At the r2SCAN+rVV10 level, wurtzite AlN co-doped with Be (16.7% of cation sites) and Hf (16.7% of cation sites) (stress-free, one quasi-random Al32Be8Hf8N48 cell, single domain) shows a clamped-ion contribution to the piezoelectric constant e33 of -0.48 C m⁻², an ionic contribution to the piezoelectric coefficient e33 of 2.92 C m⁻² and an elastic constant C33 without internal-strain relaxation of 434 GPa. According to r2SCAN+rVV10, Ca-doped polar orthorhombic Hf₀.₅Zr₀.₅O₂ (Pca2₁) with Ca on 3.12% of cation sites and charge-compensating vacancies on 1.56% of O sites ((001) film at 0% biaxial strain, one quasi-random Zr16Hf15CaO63 cell, single domain, axis 1 the long one and 3 along the polarization as counted from fluorite) has a clamped-ion contribution to the piezoelectric constant e33 of 0.60 C m⁻², an ionic contribution to the piezoelectric coefficient e33 of -1.98 C m⁻² and an elastic constant C33 without internal-strain relaxation of 430 GPa. At the r2SCAN+rVV10 level, wurtzite AlN with In on 8.33% of the cation sites and Lu on 8.33% of the cation sites (stress-free, one quasi-random Al40In4Lu4N48 cell, single domain) shows a clamped-ion contribution to the piezoelectric constant e33 of -0.50 C m⁻², an ionic contribution to the piezoelectric coefficient e33 of 2.07 C m⁻² and an elastic constant C33 without internal-strain relaxation of 432 GPa. According to r2SCAN+rVV10, Ga-doped polar orthorhombic ZrO₂ (Pca2₁) with Ga on 6.25% of cation sites and charge-compensating vacancies on 1.56% of O sites ((111) film at +1% biaxial strain, one quasi-random Zr30Ga2O63 cell, single domain, axis 1 the long one and 3 along the polarization as counted from fluorite) has a clamped-ion contribution to the piezoelectric constant e33 of 0.58 C m⁻², an ionic contribution to the piezoelectric coefficient e33 of -1.78 C m⁻² and an elastic constant C33 without internal-strain relaxation of 423 GPa. At the r2SCAN+rVV10 level, wurtzite AlN with zirconium substituted on 6.25% of cation sites and a compensating cation-vacancy concentration of 2.08% of cation sites ((0001) film at 0% biaxial strain, one quasi-random Al44Zr3N48 cell, single domain) shows a clamped-ion contribution to the piezoelectric constant e33 of -0.42 C m⁻², an ionic contribution to the piezoelectric coefficient e33 of 2.51 C m⁻² and an elastic constant C33 without internal-strain relaxation of 443 GPa. At the r2SCAN+rVV10 level, wurtzite AlN co-doped with Be (12.5% of cation sites) and Si (12.5% of cation sites) (stress-free, one quasi-random Al36Be6Si6N48 cell, single domain) shows a clamped-ion contribution to the piezoelectric constant e33 of -0.46 C m⁻², an ionic contribution to the piezoelectric coefficient e33 of 1.72 C m⁻² and an elastic constant C33 without internal-strain relaxation of 497 GPa. According to r2SCAN+rVV10, hexagonal wurtzite AlN with 8.33% anion-site P doping (stress-free, Al48P4N44 cell, single domain) has a clamped-ion contribution to the piezoelectric constant e33 of -0.44 C m⁻², an ionic contribution to the piezoelectric coefficient e33 of 1.98 C m⁻² and an elastic constant C33 without internal-strain relaxation of 444 GPa. At the r2SCAN+rVV10 level, Sc,Ta-codoped polar orthorhombic ZrO₂ (Pca2₁) with 3.12% Sc and 3.12% Ta on the cation sites (stress-free, one quasi-random Zr30ScTaO64 cell, single domain, axis 1 the long one and 3 along the polarization as counted from fluorite) shows a clamped-ion contribution to the piezoelectric constant e33 of 0.66 C m⁻², an ionic contribution to the piezoelectric coefficient e33 of -2.31 C m⁻² and an elastic constant C33 without internal-strain relaxation of 425 GPa. According to r2SCAN+rVV10, Sc-doped polar orthorhombic Hf₀.₅Zr₀.₅O₂ (Pca2₁) with Sc on 6.25% of cation sites and charge-compensating vacancies on 1.56% of O sites ((111) film at +2% biaxial strain, one quasi-random Hf15Zr15Sc2O63 cell, single domain, axis 1 the long one and 3 along the polarization as counted from fluorite) has a clamped-ion contribution to the piezoelectric constant e33 of 0.58 C m⁻², an ionic contribution to the piezoelectric coefficient e33 of -1.81 C m⁻² and an elastic constant C33 without internal-strain relaxation of 419 GPa. According to r2SCAN+rVV10, polar orthorhombic (Pca21) HfO2 with La on 3.12% of the cation sites and Ta on 3.12% of the cation sites (stress-free, one quasi-random Hf30LaTaO64 cell, single domain, axis 1 the long one and 3 along the polarization as counted from fluorite) has a clamped-ion contribution to the piezoelectric constant e33 of 0.62 C m⁻², an ionic contribution to the piezoelectric coefficient e33 of -2.13 C m⁻² and an elastic constant C33 without internal-strain relaxation of 449 GPa. According to r2SCAN+rVV10, w-GaN:Y with Y at 8.33% of cation sites ((0001) film at +1% biaxial strain, one quasi-random Ga44Y4N48 cell, single domain) has a clamped-ion contribution to the piezoelectric constant e33 of -0.82 C m⁻², an ionic contribution to the piezoelectric coefficient e33 of 2.10 C m⁻² and an elastic constant C33 without internal-strain relaxation of 410 GPa. According to r2SCAN+rVV10, w-AlN:Fe with Fe at 16.7% of cation sites (stress-free, one quasi-random Al40Fe8N48 cell, single domain) (remark: an electronic state is unsure) has a clamped-ion contribution to the piezoelectric constant e33 of -0.61 C m⁻², an ionic contribution to the piezoelectric coefficient e33 of 2.00 C m⁻² and an elastic constant C33 without internal-strain relaxation of 451 GPa. According to r2SCAN+rVV10, Pca21-phase HfO₂ doped with 6.25% Al and 6.25% Y (cation-site basis) and containing 3.12% compensating O vacancies (O-site basis) (stress-free, one quasi-random Hf28Al2Y2O62 cell, single domain, axis 1 the long one and 3 along the polarization as counted from fluorite) (remark: the polar phase is strongly distorted) has a clamped-ion contribution to the piezoelectric constant e33 of 0.36 C m⁻², an ionic contribution to the piezoelectric coefficient e33 of -1.03 C m⁻² and an elastic constant C33 without internal-strain relaxation of 466 GPa. According to r2SCAN+rVV10, polar orthorhombic (Pca21) Hf0.5Zr0.5O2 with Ge on 6.25% of the cation sites ((001) film at -1% biaxial strain, one quasi-random Hf15Zr15Ge2O64 cell, single domain, axis 1 the long one and 3 along the polarization as counted from fluorite) has a clamped-ion contribution to the piezoelectric constant e33 of 0.61 C m⁻², an ionic contribution to the piezoelectric coefficient e33 of -2.08 C m⁻² and an elastic constant C33 without internal-strain relaxation of 455 GPa. According to r2SCAN+rVV10, Er-doped polar orthorhombic Hf₀.₅Zr₀.₅O₂ (Pca2₁) with Er on 6.25% of cation sites and charge-compensating vacancies on 1.56% of O sites ((001) film at +2% biaxial strain, one quasi-random Hf15Zr15Er2O63 cell, single domain, axis 1 the long one and 3 along the polarization as counted from fluorite) has a clamped-ion contribution to the piezoelectric constant e33 of 0.55 C m⁻², an ionic contribution to the piezoelectric coefficient e33 of -2.53 C m⁻² and an elastic constant C33 without internal-strain relaxation of 410 GPa. At the r2SCAN+rVV10 level, wurtzite AlN co-doped with Li (4.17% of cation sites) and Ta (4.17% of cation sites) (stress-free, one quasi-random Al44Li2Ta2N48 cell, single domain) shows a clamped-ion contribution to the piezoelectric constant e33 of -0.45 C m⁻², an ionic contribution to the piezoelectric coefficient e33 of 2.21 C m⁻² and an elastic constant C33 without internal-strain relaxation of 453 GPa. According to r2SCAN+rVV10, polar orthorhombic ZrO₂ with both Ge substitution (3.12% of cation sites) and uncompensated O-site vacancies (1.56% of O sites) (stress-free, one quasi-random Zr31GeO63 cell, single domain, axis 1 the long one and 3 along the polarization as counted from fluorite) has a clamped-ion contribution to the piezoelectric constant e33 of 0.65 C m⁻², an ionic contribution to the piezoelectric coefficient e33 of -2.35 C m⁻² and an elastic constant C33 without internal-strain relaxation of 412 GPa. At the r2SCAN+rVV10 level, w-GaN:Sb with Sb at 4.17% of cation sites (stress-free, one quasi-random Ga46Sb2N48 cell, single domain) (remark: functionals disagree widely) shows a clamped-ion contribution to the piezoelectric constant e33 of -0.92 C m⁻² and an ionic contribution to the piezoelectric coefficient e33 of 1.21 C m⁻². At the r2SCAN+rVV10 level, wurtzite AlN co-doped with Zn (16.7% of cation sites) and Ti (16.7% of cation sites) ((0001) film at -2% biaxial strain, one quasi-random Al32Zn8Ti8N48 cell, single domain) shows a clamped-ion contribution to the piezoelectric constant e33 of -0.82 C m⁻², an ionic contribution to the piezoelectric coefficient e33 of 1.92 C m⁻² and an elastic constant C33 without internal-strain relaxation of 460 GPa. At the r2SCAN+rVV10 level, hexagonal wurtzite ZnS (stress-free, single domain) shows a clamped-ion contribution to the piezoelectric constant e33 of -0.73 C m⁻², an ionic contribution to the piezoelectric coefficient e33 of 0.94 C m⁻² and an elastic constant C33 without internal-strain relaxation of 187 GPa. At the r2SCAN+rVV10 level, Mn-doped polar orthorhombic Hf₀.₅Zr₀.₅O₂ (Pca2₁) with Mn on 3.12% of cation sites and charge-compensating vacancies on 1.56% of O sites (stress-free, one quasi-random Zr16Hf15MnO63 cell, single domain, axis 1 the long one and 3 along the polarization as counted from fluorite) shows a clamped-ion contribution to the piezoelectric constant e33 of 0.61 C m⁻², an ionic contribution to the piezoelectric coefficient e33 of -1.96 C m⁻² and an elastic constant C33 without internal-strain relaxation of 430 GPa. According to r2SCAN+rVV10, wurtzite GaN with Zn on 8.33% of the cation sites and Ge on 8.33% of the cation sites (stress-free, one quasi-random Ga40Zn4Ge4N48 cell, single domain) has a clamped-ion contribution to the piezoelectric constant e33 of -0.86 C m⁻², an ionic contribution to the piezoelectric coefficient e33 of 1.61 C m⁻² and an elastic constant C33 without internal-strain relaxation of 460 GPa. According to r2SCAN+rVV10, polar orthorhombic (Pca21) ZrO2 with Si on 6.25% of the cation sites and uncompensated vacancies on 3.12% of the O sites (stress-free, one quasi-random Zr30Si2O62 cell, single domain, axis 1 the long one and 3 along the polarization as counted from fluorite) has a clamped-ion contribution to the piezoelectric constant e33 of 0.56 C m⁻², an ionic contribution to the piezoelectric coefficient e33 of -1.88 C m⁻² and an elastic constant C33 without internal-strain relaxation of 433 GPa. According to r2SCAN+rVV10, Yb-doped polar orthorhombic Hf₀.₅Zr₀.₅O₂ (Pca2₁) with Yb on 12.5% of cation sites and charge-compensating vacancies on 3.12% of O sites (stress-free, one quasi-random Hf14Zr14Yb4O62 cell, single domain, axis 1 the long one and 3 along the polarization as counted from fluorite) (remark: functionals disagree widely) has a clamped-ion contribution to the piezoelectric constant e33 of 0.50 C m⁻² and an ionic contribution to the piezoelectric coefficient e33 of -1.17 C m⁻². At the r2SCAN+rVV10 level, Mg-doped polar orthorhombic HfO₂ (Pca2₁) with Mg on 3.12% of cation sites and charge-compensating vacancies on 1.56% of O sites ((111) film at +3% biaxial strain, one quasi-random Hf31MgO63 cell, single domain, axis 1 the long one and 3 along the polarization as counted from fluorite) (remark: functionals disagree widely) shows a clamped-ion contribution to the piezoelectric constant e33 of 0.55 C m⁻² and an ionic contribution to the piezoelectric coefficient e33 of -2.00 C m⁻². According to r2SCAN+rVV10, Pca21-phase Hf₀.₅Zr₀.₅O₂ doped with 6.25% Ga and 6.25% Sc (cation-site basis) and containing 3.12% compensating O vacancies (O-site basis) (stress-free, one quasi-random Hf14Zr14Ga2Sc2O62 cell, single domain, axis 1 the long one and 3 along the polarization as counted from fluorite) (remark: a more distorted form of the stress-free polar phase is lower) has a clamped-ion contribution to the piezoelectric constant e33 of 0.47 C m⁻², an ionic contribution to the piezoelectric coefficient e33 of -2.21 C m⁻² and an elastic constant C33 without internal-strain relaxation of 432 GPa. According to r2SCAN+rVV10, La-doped polar orthorhombic HfO₂ (Pca2₁) with La on 12.5% of cation sites and charge-compensating vacancies on 3.12% of O sites ((001) film at 0% biaxial strain, one quasi-random Hf28La4O62 cell, single domain, axis 1 the long one and 3 along the polarization as counted from fluorite) has a clamped-ion contribution to the piezoelectric constant e33 of 0.46 C m⁻², an ionic contribution to the piezoelectric coefficient e33 of -1.11 C m⁻² and an elastic constant C33 without internal-strain relaxation of 429 GPa. According to r2SCAN+rVV10, Yb-doped polar orthorhombic HfO₂ (Pca2₁) with Yb on 18.8% of cation sites and charge-compensating vacancies on 4.69% of O sites (stress-free, one quasi-random Hf26Yb6O61 cell, single domain, axis 1 the long one and 3 along the polarization as counted from fluorite) (remark: the polar phase is strongly distorted; a more distorted form of the stress-free polar phase is lower) has a clamped-ion contribution to the piezoelectric constant e33 of 0.37 C m⁻², an ionic contribution to the piezoelectric coefficient e33 of 0.00 C m⁻² and an elastic constant C33 without internal-strain relaxation of 445 GPa. At the r2SCAN+rVV10 level, Fe-doped polar orthorhombic HfO₂ (Pca2₁) with Fe on 6.25% of cation sites and charge-compensating vacancies on 1.56% of O sites (stress-free, one quasi-random Hf30Fe2O63 cell, single domain, axis 1 the long one and 3 along the polarization as counted from fluorite) shows a clamped-ion contribution to the piezoelectric constant e33 of 0.59 C m⁻², an ionic contribution to the piezoelectric coefficient e33 of -2.20 C m⁻² and an elastic constant C33 without internal-strain relaxation of 448 GPa. At the r2SCAN+rVV10 level, w-AlN:B with B at 8.33% of cation sites ((0001) film at +1% biaxial strain, one quasi-random Al44B4N48 cell, single domain) shows a clamped-ion contribution to the piezoelectric constant e33 of -0.40 C m⁻², an ionic contribution to the piezoelectric coefficient e33 of 2.02 C m⁻² and an elastic constant C33 without internal-strain relaxation of 474 GPa. According to r2SCAN+rVV10, wurtzite ZnO with titanium substituted on 2.08% of cation sites and a compensating cation-vacancy concentration of 2.08% of cation sites (stress-free, one quasi-random Zn46TiO48 cell, single domain) has a clamped-ion contribution to the piezoelectric constant e33 of -0.68 C m⁻², an ionic contribution to the piezoelectric coefficient e33 of 1.99 C m⁻² and an elastic constant C33 without internal-strain relaxation of 307 GPa. At the r2SCAN+rVV10 level, w-GaN:Sc with Sc at 25% of cation sites ((0001) film at -2% biaxial strain, one quasi-random Ga36Sc12N48 cell, single domain) shows a clamped-ion contribution to the piezoelectric constant e33 of -0.99 C m⁻², an ionic contribution to the piezoelectric coefficient e33 of 1.97 C m⁻² and an elastic constant C33 without internal-strain relaxation of 411 GPa.